Computed values

MoN [Pnma], interstitial Au; PBEsol on r²SCAN geometries (remark: not checked against measurements; the perfect host can distort, which makes this less sure; it pushes an atom of N off its site); E_sol(Au) vs. bulk Au 9.08 eV
Zr(NEtMe)4 adsorbed on hydroxylated wurtzite ZnO(0001), with 5.6 bridging OH per nm², coverage 0.69 per nm², intact; rev-vdW-DF2//r²SCAN+rVV10 (remark: not checked against measurements; partly dissociated, with a bond stretched by over 18%; the slab has an unscreened polarization field; a bond of the surface opens); adsorption energy E_ads (negative = exothermic) -2.24 eV
conversion of adsorbed MoOCl4 and adsorbed SiCl3 into adsorbed MoOCl3 and adsorbed SiCl4 on Si-terminated Mo5Si3(110); rev-vdW-DF2 (remark: this method puts whole depositions too far uphill; a bond is so stretched that an adsorbate may be little more than its pieces); reaction energy at infinite separation of the adsorbed species 0.43 eV
2H-MoTe2 (P63/mmc) with P on 1.56% of the Te sites (4.1×10²⁰ cm⁻³), bulk layered crystal, periodic array of neutral dopants, at the undoped r2SCAN+rVV10 lattice, no spin-orbit coupling; LAK on r²SCAN+rVV10 geometries (remark: not checked against measurements); magnetic moment per impurity atom 0.99 μB; spin magnetic moment at the P site 0.16 μB; magnetic moment on the nearest neighbors of P 0.25 μB
ferroelectric orthorhombic HfO2, (C_O–Sc_Hf) defect complex, charge +2, at a 3-fold site of O, C1 symmetry, local vibrational mode: the 2nd highest of 2, an asymmetric O-C-O stretch; RPBE at r²SCAN's lattice (remark: its lab check passed, but had no case like this); harmonic wavenumber ν̃ 881 1/cm
WF6 adsorbed on β-Si3N4(10-10) with 4.5 NH2 and 4.5 NH per nm², coverage 0.76 per nm², intact; r²SCAN+rVV10 (remark: a bond of the surface opens); substrate deformation energy E_def,sub 2.38 eV; energy cost of distorting the adsorbate from its free geometry to its adsorbed geometry 2.97 eV; interaction energy between the deformed adsorbate and the deformed surface -6.62 eV; ΔE_c,nl on adsorption (nonlocal dispersion term) -0.37 eV
the reaction Ti(C6H6)2(g) + SiH4(g) → TiSi(s) + 2 C6H6(g) + 2 H2(g); ωB97M(2) with measured sublimation enthalpies and rev-vdW-DF2's formation energy of the solid (remark: the same calculation in ωB97M-V missed its lab check); enthalpy of reaction at 298 K -1.76 eV
wurtzite GaN [P63mc], Sc on Ga's site next to Zn on Ga's site, charge 0, spin 1/2, about Cs symmetry, nucleus: Ga with 4 N at 1.94 to 1.95 Å, 4.43 Å from the atom with the most spin, mean of 2 alike; PBEsol on HSE06 geometries; spin density integrated over the atom's Voronoi cell 0.000 electrons
near-interfacial O_i defect in the Al2O3-on-4H-SiC(0001) structure, 0.4 Å into the amorphous Al2O3 from interface 2, the C face, (000-1), of 4H-SiC against Al2O3, bonded to 1 C + 2 Si at charge +2, bonded to 1 Al + 1 C at charge -2; HSE06 (remark: one site in one model; includes a wider rearrangement of the stack; involves a charge that breaks a bond of the interface's own; not converged with the cell's size; this method missed its lab check); (0/-2) charge transition level above the VBM of 4H-SiC 1.04 eV; ε(0/-2) relative to the conduction band minimum of 4H-SiC, measured downward 2.09 eV; thermodynamic charge-state transition energy (0/-2) measured from the valence band top of amorphous Al2O3 3.45 eV; conduction band minimum of amorphous Al2O3 minus the (0/-2) charge transition level 1.99 eV
C-type O3Sc2, diffusion of interstitial Cu, path: the lowest for long-range travel, charge +2; PBEsol (remark: a rival form or path lies close; the supercell may bias an open shell's anisotropy; not checked against measurements); biaxial strain sensitivity of the activation energy for migration, (001) plane, tension positive, signed minimum over orientations -78 meV/%; highest slope of migration energy vs. tensile biaxial strain in the (001) plane among hop orientations 33 meV/%; min. dE_m/dε over orientations (uniaxial stress ∥ [110], tensile ε > 0) -73 meV/%; upper limit over orientations of the slope of hopping barrier versus tensile strain, uniaxial loading along [110] 52 meV/%
tetragonal IrO2 [No. 136], vacancy-mediated migration of Cr, on Ir's site, paired with a vacancy of Ir; r2SCAN (remark: this method missed its lab check); extrinsic diffusion activation energy (fixed vacancy concentration) 4.77 eV
amorphous 2:1:3 indium-gallium-zinc oxide, O atom (bonded to 2 In and 2 Ga; 3.54 Å from the defect) at interstitial H (charge +1; as a hydroxyl; nearest metals Zn at 2.4 Å, Zn at 2.5 Å, In at 2.5 Å, Ga at 2.7 Å and In at 2.7 Å); r2SCAN (remark: not checked against measurements; a learned potential made the glass; includes a lasting rearrangement of the glass; without the cell's charged background, about 0.2 eV higher per unit of positive charge; with the core hole its sign may differ); initial-state O 1s core-level binding energy shift relative to the O average in the defect-free film -0.34 eV; O 1s binding energy shift in the initial-state approximation, relative to the same atom without the defect -0.12 eV
aqueous-phase scission of the titanium–oxygen bond in Ti(OH)3-OTi(OH)3 (a molecular model for TiO2) by the HF2⁻ ion, 6 further explicit waters, etchant at 1 mol/L, a path on which the metal first binds the new group; r²SCAN-D4/SMD//B3LYP-D4 (remark: this method missed its lab check; includes the metal's uptake of water; the metal may hold too few waters; forms with a further bridge, which can be much lower, were left out); ΔG of the reactant complex vs. separated reactants (25 °C) -12.0 kJ mol⁻¹; Gibbs free energy of the first transition state (Ti-F bond formation) relative to the separated reactants at 25 °C -12.7 kJ mol⁻¹; ΔG(INT1) at 25 °C relative to separated reactants (scissile bond intact, incoming non-water ligand coordinated to the metal) -35.6 kJ mol⁻¹; Gibbs energy at 25 °C of the second transition state, where the titanium–fluorine bond forms, referenced to infinitely separated reactants -20.5 kJ mol⁻¹; Gibbs free energy of the second intermediate (bond intact, new non-water ligand on the metal) relative to the separated reactants at 25 °C -56.1 kJ mol⁻¹; TS3 free energy vs. free reactants (Ti-O bond rupture, 25 °C) -18.7 kJ mol⁻¹
cubic Y2O3 [Ia-3], Co on Y's site, on the Y site with 6 O neighbours at a mean 2.28 Å, net spin 4 μB at charge 0 and 3 μB at charge -1; HISS + one-dimensional multiphonon theory with HSE06 coupling (remark: the carrier changes its orbital on the way; a real capture probably passes through an excited state; the host also self-traps holes; from an extrapolated curve; near or past the s-wave limit, so it only shows fast capture; such values missed their lab check badly, and real capture can be far faster); direct multiphonon hole capture cross-section at 300 K, charge state -1 6.6e-15 cm²
MoSi2, crystal surface cut parallel to the (3 3 -2) plane, C11b structure, unreconstructed, vicinal to (110), third lowest-energy edge termination in PBEsol at midway chemical potentials, whose least coordinated atom is Mo with 5 neighbours, with 1 fewer Si atom per period than the crystal and its terraces would have; LDA on rescaled PBEsol geometries (remark: not checked against measurements); surface energy per unit area (chemical potentials midway between the pure elements' limits) 2.93 J/m2
a Si dangling bond (backed by three Si) near the interface of Al2O3 on Si(001), 0.9 Å into the Si from interface 1, the upper (001) face of Si against Al2O3, total charge 0, reaction: Si-H + NH3 → Si-NH2 + H2; r2SCAN (remark: one path at one site in one model; an end point may not be fully relaxed; more than one step, with one saddle converged; not checked against measurements); transition state (TS) energy with the non-interacting neutral passivated defect and NH3 gas molecule as the reference 1.64 eV